According to B3LYP-D4/C-PCM, the second transition state in the aqueous cleavage of the Ge-O bond of GeF3-OSiH3 (a cluster model of SiGe's oxide) by HF (3 further explicit waters, etchant at 1 mol/L, associative path; at this point: Ge-F forms and H transfer) has a d(Ge–O) for the bond to the leaving group of 1.761 Å, an imaginary-mode frequency ν_i (magnitude) of 35 1/cm, an internuclear distance of the nascent Ge–F bond of 3.188 Å and an entering group–reaction centre–leaving group angle of 70 degrees.